Simulation summary

DFT (PBEsol) run on intermetallic PdAu₂ in C2/m, -3.6% [010] uniaxial strain finished: volume = 16.1 Å³ per atom
vdW-DF3-opt2 run on wurtzite indium antimonide, shear strain of +1.12% between the [11-20] and [0001] directions finished: energy relative to the unstrained cell = 0.212 meV/atom, shear stress = 0.165 GPa
DFT (LDA) run on cobalt palladium boride (CoPdB₂) in Pmc2₁ finished: density of states within about 0.2 eV of the Fermi level = 0.562 states/eV per atom
DFT (PBEsol) run on intermetallic Pt₂Ni₃TiAl₆ in Amm2, +2.25% [100] uniaxial strain finished: energy relative to the unstrained cell = 2.635 meV/atom, uniaxial stress, positive in tension = 2.368 GPa
DFT (PBEsol) run on barium titanium ruthenium oxide (Ba₄TiRuO₈) in Cmmm finished: volume = 14.9 Å³ per atom
DFT (LDA) run on tetragonal perovskite barium titanate finished: calculated band gap = 1.82 eV; vs expt.: band gap 3.3 eV (perovskite, approximate)
hybrid DFT (HSE06) run on intermetallic MoFeIr₂ in P4/mmm finished: formation energy = 0.16 eV per atom
DFT (r2SCAN) run on intermetallic TiPtPb in F-43m finished: volume = 20.8 Å³ per atom